crystal, symmetry, system, theory, remark, result
BaLa₂PdO₅, P4/mbm, n-type carriers, HSE06 with spin–orbit coupling, -, Seebeck coefficient at 900 K (doping 1e+18 per cm³) -832 μV/K; Seebeck coefficient at 900 K (doping 1e+19 per cm³) -633 μV/K; Seebeck coefficient at 900 K (doping 1e+20 per cm³) -434 μV/K; Seebeck coefficient at 900 K (doping 1e+21 per cm³) -233 μV/K
K₂PtC₂, P-3m1, -, r²SCAN with spin–orbit coupling, "The undoped crystal's own electrons and holes change the coefficient by 10 μV/K or more up to 10¹⁸ per cm³ at 600 K and up to 10¹⁹ at 900 K, and the second set's often at heavier doping and lower temperature too. Those values hang on the gap, and on giving electrons and holes the same relaxation time. r2SCAN usually makes a gap too narrow. HSE06 gives these bands a gap of 1.32 eV", "undoped conductivity over relaxation time (a, 600 K) 0.0032 ×10¹⁸ per Ω m s; undoped conductivity over relaxation time (a, 900 K) 0.061 ×10¹⁸ per Ω m s; undoped conductivity over relaxation time (c, 600 K) 0.038 ×10¹⁸ per Ω m s; undoped conductivity over relaxation time (c, 900 K) 0.76 ×10¹⁸ per Ω m s"
rocksalt manganese sulfide, -, -, DFT (r2SCAN), -, mean on site force constant (Mn) 62 N/m; mean on site force constant (S) 96 N/m
BaPdSb₂, Cmcm, -, PBEsol with spin–orbit coupling, -, phonon energy below which half of the resistivity at 77 K lies 7.7 meV
SnSiF₆, Fm-3m, -, DFT (r2SCAN), has imaginary modes; without LO-TO splitting, highest zone-center phonon 682 cm-1
Ca6Al7O16, I-43d, -, DFT (r2SCAN), -, highest mode slope 8.5 cm-1/GPa; highest mode Gruneisen parameter 0.96; least Gruneisen parameter of modes from 50 cm-1 -2.8; bulk modulus 105 GPa
Ca₃Al₂P₄, C2/c, n-type carriers, r²SCAN with spin–orbit coupling, -, Seebeck coefficient at 300 K (doping 1e+18 per cm³) -489 μV/K; Seebeck coefficient at 300 K (doping 1e+19 per cm³) -293 μV/K; Seebeck coefficient at 300 K (doping 1e+20 per cm³) -116 μV/K; Seebeck coefficient at 300 K (doping 1e+21 per cm³) -70 μV/K
CaCu₂O₃, Pmmn, at a temperature of 300 K, DFT (r2SCAN), -, median speed (heat carriers along the worst direction) 1.6 km/s; median lifetime (heat carriers along the worst direction) 11 ps
Sr₂ZnPN, P2₁/m, -, HSE06 with spin–orbit coupling, -, undoped carriers of each sign (900 K) 4.1e+15 per cm³
wurtz-stannite Ag₂CdGeS₄, -, at a temperature of 300 K, DFT (r2SCAN), -, lattice thermal conductivity within one 100 nm grain (a) 0.65 W/(m K); lattice thermal conductivity within one 100 nm grain (b) 0.44 W/(m K); lattice thermal conductivity within one 100 nm grain (c) 0.56 W/(m K)
C10H6CaN4O4, I41/amd, electrons, HSE06 with spin–orbit coupling, -, Seebeck coefficient at 900 K (doping 1e+18 per cm³) -781 μV/K; Seebeck coefficient at 900 K (doping 1e+19 per cm³) -582 μV/K; Seebeck coefficient at 900 K (doping 1e+20 per cm³) -384 μV/K; Seebeck coefficient at 900 K (doping 1e+21 per cm³) -185 μV/K
Ba₅Zn₂(BO₃)₄F₂, C2/c, -, DFT (r2SCAN), -, "rms displacement at 298 K (Ba, a) 0.092 Å; rms displacement at 298 K (Ba, b) 0.100 Å; rms displacement at 298 K (Ba, c) 0.097 Å; rms displacement at 298 K (Zn, a) 0.093 Å; rms displacement at 298 K (Zn, b) 0.096 Å; rms displacement at 298 K (Zn, c) 0.101 Å"
Y₂SeS₂, Immm, at a temperature of 600 K, r²SCAN+rVV10, -, frequency below which heat is carried (50%) 66 cm-1; frequency below which heat is carried (90%) 157 cm-1
CsP7, Pbcm, at 600 K, r²SCAN+rVV10, -, lattice thermal conductivity (a) 0.32 W/(m K); lattice thermal conductivity (b) 0.31 W/(m K); lattice thermal conductivity (c) 1.1 W/(m K)
barium gallate, Ama2, at a temperature of 300 K, DFT (r2SCAN), -, lattice thermal conductivity 1.2 W/(m K); isotopically pure lattice thermal conductivity 1.2 W/(m K); lattice thermal conductivity in 100 nm grains 1.1 W/(m K); lattice thermal diffusivity 0.58 mm²/s; isochoric heat capacity 2.05 MJ/(m³ K); heat capacity weighted anharmonic linewidth percent of frequency 6.5
MgIrF₆, P312, -, DFT (r2SCAN), -, highest phonon frequency 651 cm-1; highest longitudinal phonon frequency at gamma 651 cm-1; mean phonon frequency 303 cm-1; Debye temperature of the mean phonon frequency 581 K; widest phonon gap 33 cm-1; zero point energy 56.3 meV/atom
Li₃VO₄·8H₂O, P1, p-type carriers, HSE06 with spin–orbit coupling, "The holes are so heavy that they may hop rather than move in bands, which the calculation assumes", highest power factor over relaxation time (300 K) 4.2 ×10¹⁰ W/(m K² s); highest power factor over relaxation time (600 K) 4.0 ×10¹⁰ W/(m K² s); highest power factor over relaxation time (900 K) 3.2 ×10¹⁰ W/(m K² s)
K3Ta3O6(BO3)2, P-62m, -, DFT (r2SCAN), -, nearest neighbours (B–O) 1.37 Å; nearest neighbours (Ta–O) 1.94 Å; nearest neighbours (K–O) 2.78 Å
Ca3Cu2Zn2P4, P-3m1, at 600 K, DFT (r2SCAN), -, cubic forces at classical thermal displacements percent of harmonic 29; four phonon percent of heat carrying phonons scattering 12; tunnelling percent of conductivity 8
C₈H₂₀Br₂CoO₆, P-1, -, r²SCAN+rVV10, without LO-TO splitting, highest zone-center phonon 3415 cm-1
α-lanthanum sulfide, -, -, r²SCAN with spin–orbit coupling, "The undoped crystal's own electrons and holes change the coefficient by 10 μV/K or more up to 10¹⁸ per cm³ at 900 K, and the second set's often at heavier doping and lower temperature too. Those values hang on the gap, and on giving electrons and holes the same relaxation time. r2SCAN usually makes a gap too narrow. HSE06 gives these bands a gap of 1.68 eV", undoped carriers of each sign (900 K) 4.4e+16 per cm³
Ba3Sr9Al4O16F4, P422, at 300 K, DFT (r2SCAN), -, lattice thermal conductivity 2.0 W/(m K); isotopically pure lattice thermal conductivity 2.0 W/(m K); lattice thermal conductivity in 100 nm grains 1.7 W/(m K); lattice thermal diffusivity 0.87 mm²/s; isochoric heat capacity 2.33 MJ/(m³ K); heat capacity weighted anharmonic linewidth percent of frequency 3.1
AgGaSnS₄, I-4, at a temperature of 300 K, r²SCAN+rVV10, -, median free path (heat carriers) 48 nm; median speed (heat carriers) 1.8 km/s; median lifetime (heat carriers) 23 ps
Bi₂TeSe₂, R3m, p-type carriers, r²SCAN with spin–orbit coupling, "The undoped crystal's own electrons and holes change the coefficient by 10 μV/K or more up to 10¹⁸ per cm³ at 300 K, up to 10¹⁹ at 600 K and up to 10²⁰ at 900 K, and the second set's often at heavier doping and lower temperature too. Those values, of which some even have their sign reversed, hang on the gap, and on giving electrons and holes the same relaxation time. r2SCAN usually makes a gap too narrow. HSE06 gives these bands a gap of 0.06 eV", Seebeck coefficient at 300 K (doping 1e+18 per cm³) 111 μV/K; Seebeck coefficient at 300 K (doping 1e+19 per cm³) 219 μV/K; Seebeck coefficient at 300 K (doping 1e+20 per cm³) 140 μV/K; Seebeck coefficient at 300 K (doping 1e+21 per cm³) 39 μV/K
Ag₂SnTe₃, Cmc2₁, n-type carriers, r²SCAN with spin–orbit coupling, "The undoped crystal's own electrons and holes change the coefficient by 10 μV/K or more up to 10¹⁹ per cm³ at 600 K and up to 10²⁰ at 900 K, and the second set's often at heavier doping and lower temperature too. Those values hang on the gap, and on giving electrons and holes the same relaxation time. r2SCAN usually makes a gap too narrow. HSE06 gives these bands a gap of 0.38 eV", "highest power factor over relaxation time (with a coefficient of at least 100 microvolt per K, 300 K) 7.2 ×10¹⁰ W/(m K² s)"
Zn₃In₂Te₆, R3, p-type carriers, HSE06 with spin–orbit coupling, -, highest power factor over relaxation time (300 K) 5.4 ×10¹⁰ W/(m K² s); highest power factor over relaxation time (600 K) 15 ×10¹⁰ W/(m K² s); highest power factor over relaxation time (900 K) 25 ×10¹⁰ W/(m K² s)
Mg2PN3, Cmc21, -, DFT (r2SCAN), signs depend on the cell's orientation, electrons' part of the Pockels coefficient (r33) 0.06 pm/V; electrons' part of the Pockels coefficient (r13) -0.23 pm/V; electrons' part of the Pockels coefficient (r42) -0.33 pm/V; electrons' part of the Pockels coefficient (r23) -0.34 pm/V; electrons' part of the Pockels coefficient (r51) -0.23 pm/V
O3-sodium chromite, R-3m, -, r²SCAN+U, -, rms displacement along one axis at 0 K (Na) 0.057 Å; rms displacement along one axis at 0 K (Cr) 0.035 Å; rms displacement along one axis at 0 K (O) 0.050 Å
pyroxene SrMnGe₂O₆, -, -, r²SCAN+U, without LO-TO splitting, highest zone-center phonon 825 cm-1
K₂Na₃P₃O₁₀, C2/c, -, DFT (r2SCAN), -, "rms displacement at 298 K (P, a) 0.094 Å; rms displacement at 298 K (P, b) 0.090 Å; rms displacement at 298 K (P, c) 0.094 Å; rms displacement at 298 K (O, a) 0.122 Å; rms displacement at 298 K (O, b) 0.113 Å; rms displacement at 298 K (O, c) 0.124 Å"
LiP5, Pna21, electrons, HSE06 with spin–orbit coupling, -, "highest power factor over relaxation time (with a coefficient of at least 100 microvolt per K, 300 K) 9.6 ×10¹⁰ W/(m K² s)"
double perovskite Sr₂ScSbO₆, P2₁/c, -, DFT (r2SCAN), -, highest mode slope 6.7 cm-1/GPa; highest mode Gruneisen parameter 1.37; least Gruneisen parameter of modes from 50 cm-1 0.46; bulk modulus 159 GPa